Computed values

When an In atom (with a share of the trapped electrons; neighbours O at 2.13, 2.21, 2.24, 2.27 and 2.47 Å; nearest metal In at 2.84 Å; 5.51 Å from the defect) at an O vacancy holding one H (charge -1; as H on metal; the missing O was bonded to 1 In, 1 Ga and 2 Zn; nearest metals Zn at 1.6 Å, Zn at 1.9 Å, Ga at 2.2 Å, In at 2.6 Å and Ga at 3.0 Å) in a-InGaZnO<sub>4</sub> model prepared by cooling at 3 K/ps is calculated with HSE06 on r2SCAN geometries (remark: such values missed their lab check, which had only other elements; a learned potential made the glass; metals trap two of the electrons, and in HSE06 such forms are almost never as stable as charge +1; the sign means little, as η is near 1), the quadrupole coupling C_Q of ¹¹⁵In is 259 MHz and the field-gradient asymmetry η is 0.90.